{"compound": "hexagonal Hf(0001)/rhombohedral Al₂O₃(0001) Schottky contact", "method": "r2SCAN+rVV10 with HSE06 band edges", "remark": "this method failed a lab check: a barrier's change between two metals on one substrate", "electron injection barrier [eV]": 3.77, "hole injection barrier [eV]": 4.43}
{"compound": "cubic TbMg(110)/orthorhombic GeSe(001) Schottky contact", "method": "r2SCAN+rVV10 with HSE06 band edges", "remark": "this method failed a lab check: a barrier's change between two metals on one substrate; 4f levels left out", "electron injection barrier [eV]": 1.32, "hole injection barrier [eV]": 0.00711}
{"compound": "cubic CoSi(111)/hexagonal Ba₄Ta₂O₉(0001) Schottky contact", "method": "r2SCAN+rVV10 with HSE06 band edges", "remark": "this method failed a lab check: a barrier's change between two metals on one substrate", "electron injection barrier [eV]": 3.04, "hole injection barrier [eV]": 2.56}
{"compound": "monoclinic CoGe(001)/orthorhombic BaSiN₂(010) Schottky contact", "method": "r2SCAN+rVV10 with HSE06 band edges", "remark": "this method failed a lab check: a barrier's change between two metals on one substrate", "electron injection barrier [eV]": 2.77, "hole injection barrier [eV]": 1.36}
{"compound": "I4/m Nb5Se4(100) on Fm-3m HgF2(111)", "method": "r2SCAN+rVV10 with HSE06 band edges", "remark": "this method failed a lab check: a barrier's change between two metals on one substrate", "electron injection barrier [eV]": -0.271, "hole injection barrier [eV]": 2.76}
{"compound": "ZrGe₂/AlGaAs₂(001) metal-semiconductor junction", "method": "r2SCAN with HSE06 band edges", "remark": "this method failed a lab check: a barrier's change between two contacts on one III–V crystal; this method failed a lab check: a barrier's change between two nitrides or other such compounds on Si or Ge", "electron injection barrier [eV]": 1.01, "hole injection barrier [eV]": 0.731}
{"compound": "hexagonal NbSe₂(0001)/orthorhombic CuSbS₂(001) Schottky contact", "method": "r2SCAN+rVV10 with HSE06 band edges", "remark": "this method failed a lab check: a barrier's change between two metals on one substrate", "electron injection barrier [eV]": 0.950, "hole injection barrier [eV]": 0.689}
{"compound": "cubic YH₂(111)/cubic ZrO₂(111) Schottky contact, lattice match 2", "method": "r2SCAN+rVV10 with HSE06 band edges", "remark": "this method failed a lab check: a barrier's change between two metals on one substrate", "electron injection barrier [eV]": 0.270, "hole injection barrier [eV]": 4.73}
{"compound": "Bi/Si(111) metal-semiconductor junction", "method": "r2SCAN with HSE06 band edges", "electron injection barrier [eV]": 0.628, "hole injection barrier [eV]": 0.491}
{"compound": "Fm-3m Cu(110) on Cc Cu2GeS3(010)", "method": "r2SCAN+rVV10 with HSE06 band edges", "remark": "this method failed a lab check: a barrier's change between two metals on one substrate", "electron injection barrier [eV]": 0.522, "hole injection barrier [eV]": 0.708}
{"compound": "Fm-3m Pd(110) on Cmc21 Sr2Nb2O7(010)", "method": "r2SCAN+rVV10 with HSE06 band edges", "remark": "this method failed a lab check: a barrier's change between two metals on one substrate", "electron injection barrier [eV]": 0.280, "hole injection barrier [eV]": 3.77}
{"compound": "PdSe₂ monolayer on a Ti(101̄1) electrode", "method": "r2SCAN+rVV10 with HSE06 band edges", "remark": "the sheet didn't stay whole; this method failed a lab check: a barrier's change between two contacts, against spectra", "electron injection barrier [eV]": 1.16, "hole injection barrier [eV]": 1.08}